Computed values

V(CO3)2 (vanadium(IV) carbonate) [P-1]; r²SCAN+U+rVV10; net magnetization: 0.00 μB/atom
YbNa3F7 [Cm]; DFT (r2SCAN); net magnetization: 0.18 μB/atom
MnPd2As [Fm-3m]; DFT (r2SCAN); net magnetization: 1.09 μB/atom
WScBa2O6 [C2/m]; r²SCAN+U; net magnetization: 0.00 μB/atom